Simulation summary

[r2SCAN ΔSCF on r2SCAN+rVV10 geometries] bare Ir(111) slab, surface Ir atom (bonded to 9 Ir, and to Cl of the adsorbate; level with the adsorbate-free surface's top heavy atom; one of 6 alike) beside the adsorbed product of the step MoO2Cl* → MoO2* + Cl* (earlier: MoO2Cl2 dissociates at its bond to Cl), coverage 0.98 × 10¹⁴ cm⁻² (remark: its lab check passed, but had no case like this; the product may have lower forms): BE(Ir 4f7/2) relative to the Fermi edge with single-line experimental calibration = 60.49 eV, Ir 4f7/2 CLS relative to the substrate component = -0.32 eV, initial-state Ir 4f7/2 chemical shift referenced to the substrate signal = -0.33 eV, screening component of the substrate-referenced iridium 4f7/2 binding-energy shift = 0.01 eV